Calculated properties

copper selenide Cu2Se (P43212)
functional: DFT (PBEsol)
ΔHf: -0.04 eV per atom
expt.: Cu2Se (phase not stated): formation enthalpy -59.4 kJ/mol, or -0.205 eV/atom (298 K)